Computed values

| Crystal | Method | Shortest bond from adsorbate C to surface Ru [Å] | Longest C-H bond length within the adsorbate [Å] | Longest C-C bond length within the adsorbate [Å] |
|---|---|---|---|---|
| adsorbed CH2CCH on Ru(10-11) | rev-vdW-DF2 | 2.05 | 1.14 | 1.44 |